DFT results

[r²SCAN+rVV10] a-InGaZnO4 (6.9 OH/nm²), band of the bend of OH bonded to Ga and Mo (one mode per cell) at the reacting site before the step O-MoO2Cl* + H2O → O-MoO2(OH)* + HCl (earlier: MoO2Cl2 binds at O-H and loses Cl as HCl), computational cell 1.2 nm² in area (remark: not checked against measurements; one small patch, and a learned potential made the glass): IR intensity per cell from the dynamic dipole normal to the surface = 2.6 km/mol
[r²SCAN+rVV10] (0001) face of beta-Si3N4 carrying 6.0 NH2 sites and 6.0 NH sites per nm², band of the rock of NH2 bonded to Si (mixed with the Si-N stretch of NH2 bonded to Si; motion of the slab's own bonds; the lower in wavenumber of 2 such; one mode per cell) at the reacting site after the step N-H* + N-Hf(NH2)3* → (N)2Hf(NH2)2* + NH3 (earlier: HfCl4 binds at N-H and loses Cl as HCl, then NH3 replaces the grafted group's Cl with NH2, releasing HCl (three times)), computational cell 1.5 nm² in area (remark: not checked against measurements; the product may have lower forms; less sure, as it couples to atoms that were held): IR intensity per cell from the dynamic dipole normal to the surface = 0.9 km/mol
[GGA-PBEsol] (101) surface of α-cristobalite SiO2 with 4.9 Q³ silanols/nm², band of the O-H stretch of weakly hydrogen-bonded OH bonded to Hf and Si (one mode per cell) at the reacting site after the step O-Hf(OMe)3* + H2S → O-Hf(OMe)2(SH)* + MeOH (earlier: Hf(OMe)4 monomer binds at O-H and loses OMe as MeOH), computational cell 1.6 nm² in area (remark: not checked against measurements; the product may have lower forms): IR intensity per cell from the dynamic dipole normal to the surface = 19 km/mol
[GGA-PBEsol] bare (10-10) surface of GaN, band of the Ga-Cl stretch of Cl bonded to Ga (one mode per cell) at the reacting site after the step MoO2Cl2 → MoO2Cl* + Cl*, computational cell 1.0 nm² in area (remark: not checked against measurements; the product may have lower forms): IR intensity per cell from the dynamic dipole normal to the surface = 8.8 km/mol
[GGA-PBEsol] Si(100)-(2×1):H with one H bonded to each Si of every dimer, band of the Si-C stretch of CH2 bonded to C and Si (one mode per cell) at the reacting site after the step Si-H* + Si(nPr)Cl3 → Si-Si(nPr)Cl2* + HCl, computational cell 1.2 nm² in area (remark: not checked against measurements; the product may have lower forms; rough, from few k-points): integrated IR absorption intensity per cell, summed over both in-plane polarisations = 62 km/mol
[GGA-PBEsol] p(2×2)-O on Ru(0001) at a quarter monolayer in hcp hollows, band of the scissor of CH2 bonded to C and Zn (one mode per cell) at the reacting site after the step ZnEt2 → ZnEt* + Et*, computational cell 1.0 nm² in area (remark: not checked against measurements; the product may have lower forms): IR intensity per cell from the dynamic dipole normal to the surface = 0.5 km/mol
[rev-vdW-DF2] bare iridium (111) substrate, band of the skeletal bend at Si bonded to three F and Ir (mixed with the Ir-Si stretch of Si bonded to three F and Ir; the higher in wavenumber of 2 such; one mode per cell) at the reacting site before the step F* + SiF3* → SiF4 (earlier: SiF4 dissociates at its bond to F), computational cell 1.0 nm² in area (remark: not checked against measurements): IR intensity per cell from the dynamic dipole normal to the surface = 52 km/mol
[r²SCAN+rVV10] hydroxylated hexagonal La2O3(0001), with 10.0 OH per nm², band of the La-O stretch of O bonded to Hf and three La (the higher in wavenumber of 2 such; one mode per cell) at the reacting site after the step O-H* + O-HfCl3* → (O)2HfCl2* + HCl (earlier: HfCl4 binds at O-H and loses Cl as HCl), 1.2 nm² cell (remark: not checked against measurements; one of several forms of this termination; the product may have lower forms; less sure, as it couples to atoms that were held): IR intensity per cell from the dynamic dipole normal to the surface = 31 km/mol
[GGA-PBEsol] hydroxylated α-Al2O3(0001), with 15.3 bridging OH per nm², band of the C-C stretch of CH2 bonded to two C (mixed with the bend of CH bonded to two C and Ru; one mode per cell) at the reacting site after the step Ru(chd)(CO)3 → Ru(chd)(CO)2* + CO (chd = 1,3-cyclohexadiene), 1.4 nm² cell (remark: not checked against measurements; the product may have lower forms): IR intensity per cell from the dynamic dipole normal to the surface = 0.2 km/mol
[r²SCAN+rVV10] bare Mo(110), band of the antisymmetric Mo-N stretch of NH bonded to three Mo (the higher in wavenumber of 2 such; one mode per cell) at the reacting site after the step NH2* → NH* + H* (earlier: NH2 is adsorbed alone), 1.1 nm² cell (remark: not checked against measurements; the product may have lower forms): IR intensity per cell from the dynamic dipole normal to the surface = 0.0 km/mol
[GGA-PBEsol] adsorbate-free Si0.5Ge0.5(001)-2×1, band of the rock of SiH2 bonded to C and Si (mixed with the motion of the slab's own bonds; Si-Si stretch of SiH2 bonded to C and Si; one mode per cell) at the reacting site after the step SiH3CH3(g) → SiH2CH3* + H* (at the two atoms of one dimer (bare Si and bare Si)), computational cell 2.5 nm² in area (remark: not checked against measurements; the product may have lower forms; rough, from few k-points): integrated IR absorption intensity per cell, summed over both in-plane polarisations = 7.4 km/mol
[r²SCAN+rVV10] hydroxylated monoclinic HfO2(-111) slab carrying 2.3 bridging and 2.3 terminal OH groups per square nanometer, band of the Hf-O stretch of O bonded to Hf and Mo (mixed with the skeletal bend at Mo bonded to five O; the lower in wavenumber of 2 such; 3 modes per cell) at the reacting site after the step O-MoO2Cl* + H2O → O-MoO2(OH)* + HCl (earlier: MoO2Cl2 binds at O-H and loses Cl as HCl), computational cell 1.3 nm² in area (remark: not checked against measurements; the product may have lower forms; less sure, as it couples to atoms that were held): IR intensity per cell from the dynamic dipole normal to the surface = 4.2 km/mol